First-principles data

With r²SCAN, we obtain for rhombohedral NaMg4As3 [R-3m] a net spin moment of 0.00 Bohr magnetons per atom.

With r²SCAN, we obtain for tetragonal BaRh2Ge2 [I4/mmm] an average volume per atom of 21.4 A^3/atom.